First-principles data

Hf3Zr3CoAs2 (P-62m) | r²SCAN | imaginary dielectric function ε_2 (interband only) at 0.5 eV 54 | imaginary dielectric function ε_2 (interband only) at 0.75 eV 34 | imaginary dielectric function ε_2 (interband only) at 1 eV 24 | imaginary dielectric function ε_2 (interband only) at 1.25 eV 28 | imaginary dielectric function ε_2 (interband only) at 1.5 eV 30 | imaginary dielectric function ε_2 (interband only) at 2 eV 20
Ca2HfZrAs4 (P2/m) | r²SCAN | formation energy -1.4 eV per atom
trigonal Rb2Al2Sb2O7 (P-3m1) | r²SCAN | magnitude of e²qQ/h at the Al site 2.62 MHz | highest pure quadrupole resonance frequency of aluminum 0.787 MHz | electric field gradient V_zz at Sb -33.8 ×10²¹ V/m² | EFG asymmetry (Sb) 0.00 | magnitude of e²qQ/h at the Sb site 443 MHz | highest pure quadrupole resonance frequency of antimony 133 MHz
hexagonal TiCoSi (P-62m) | r²SCAN | imaginary dielectric function ε_2 (interband only) at 0.5 eV 16 | imaginary dielectric function ε_2 (interband only) at 0.75 eV 17 | imaginary dielectric function ε_2 (interband only) at 1 eV 21 | imaginary dielectric function ε_2 (interband only) at 1.25 eV 24 | imaginary dielectric function ε_2 (interband only) at 1.5 eV 27 | imaginary dielectric function ε_2 (interband only) at 2 eV 29
Fe2RhPt (Cmmm) | r²SCAN | volume scaling exponent of the magnetic moment 0.48 | bulk modulus 213 GPa
tetragonal TaMoIr6 (P4/mmm) | r²SCAN | per-atom electron population of the occupied Ta(5d) states 3.9 | centre of gravity of the occupied Ta 5d states with respect to the Fermi energy -4.14 eV | per-atom electron population of the occupied Mo(4d) states 5.1 | centre of gravity of the occupied Mo 4d states with respect to the Fermi energy -4.03 eV | per-atom electron population of the occupied Ir(5d) states 7.8 | centre of gravity of the occupied Ir 5d states with respect to the Fermi energy -3.96 eV
tetragonal CaCu6Sn2 (P4/mmm) | r²SCAN | mean atomic volume 17 Å³/atom
orthorhombic Y(SeO3)Cl (Pnma) | r²SCAN | electric field gradient V_zz at Y -5.92 ×10²¹ V/m² | EFG asymmetry (Y) 0.43 | electric field gradient V_zz at Se -36.0 ×10²¹ V/m² | EFG asymmetry (Se) 0.17 | electric field gradient V_zz at Cl 5.50 ×10²¹ V/m² | EFG asymmetry (Cl) 0.33
rhombohedral Ca2Pt3In (R-3m) | r²SCAN | lightness (L*) 83 | a* coordinate in CIELAB color space 4 | colour coordinate b* 8 | CIELAB chroma C* 9
monoclinic Rb2Ce2MgS6 (C2/m) | r2SCAN+rVV10 shifted to the HSE06 gap | computed absorption onset relative to the band gap 0.12 eV | direct absorption edge (α = 10 μm⁻¹) 2.74 eV | α at 589 nm (direct transitions only) 0.00 per μm | ideal solar cell efficiency for a 0.5 μm thick absorber with direct absorption only 9.6 %
monoclinic CaAuSi2 (P2_1/m) | r²SCAN | D(E_F) with spin-orbit interaction 0.22 per eV per atom
CsErNb6Br18 (P-31c) | r2SCAN+rVV10 | bulk-to-shear modulus ratio 1.52 | longitudinal wave velocity 3.06 km s⁻¹ | S-wave velocity V_S 1.81 km s⁻¹ | mean sound velocity v_m 2.01 km s⁻¹ | Debye characteristic temperature 196 K | minimum lattice thermal conductivity κ_min 0.40 W m⁻¹ K⁻¹
tetragonal tantalum borate (TaBO4) (I4_1/amd) | r²SCAN | bulk-to-shear modulus ratio 1.75 | longitudinal wave velocity 8.12 km s⁻¹ | S-wave velocity V_S 4.63 km s⁻¹ | mean sound velocity v_m 5.14 km s⁻¹ | Debye characteristic temperature 741 K | minimum lattice thermal conductivity κ_min 2.3 W m⁻¹ K⁻¹
monoclinic RbLiZnBr4 (P2_1/m) | r2SCAN+rVV10 | splitting of the top two valence bands 0.32 eV
Hf4GaC2S (P-6m2) | r²SCAN | lightness (L*) 73 | a* coordinate in CIELAB color space 4 | colour coordinate b* 4 | CIELAB chroma C* 6
NaSrHoBr6 (P-31c) | r2SCAN+rVV10 | mean atomic volume 33 Å³/atom